formula & space group & system & method & result \\
\hline
FeVNb & P4/mmm, no. 123 & superlattice period 1 + 1 & LDA (VWN) & density of states within about 0.4 eV of the Fermi level 1.084 states/eV per atom; spin polarisation near the Fermi level 18.92 %; largest spin moment on one atom 0.902 μB \\
Cu$_2$LaCaSi$_2$Ge$_2$ & Amm2, no. 38 & superlattice period 1 + 1 & r2SCAN & energy of formation -0.53 eV/atom \\
Au$_2$PdCuPt$_2$Ti$_2$ & P-4m2, no. 115 & superlattice period 2 + 2 & r2SCAN & density 14.29 g/cm³; mean distance to the nearest neighbour 2.744 Å; lattice constant a 3.931 Å; lattice constant c 15.78 Å; mean distance from Pd to its 12 nearest neighbours 2.788 Å; mean distance from Cu to its 12 nearest neighbours 2.779 Å \\
Sc₂RuCu & Fm-3m & - & RPA@r2SCAN & energy of formation -0.45 eV/atom \\
Nb$_2$InScO$_8$ & P2, no. 3 & superlattice period 1 + 1 & HSE06 & calculated band gap 3.86 eV \\
AlCoSi & P4/nmm, no. 129 & - & PBEsol+DMFT & largest lasting moment of a d shell in the paramagnet 0.184 μB; largest instantaneous moment of a d shell 1.327 μB; mass enhancement of the quasiparticles 1.319 \\
RbLaS₂ & R-3m & - & PBEsol & hole mass (harmonic mean over directions) 0.754 m_e \\
FeScSiSe & C2/m, no. 12 & superlattice period 2 + 2 & HSE06 & largest spin moment on one atom 2.949 μB \\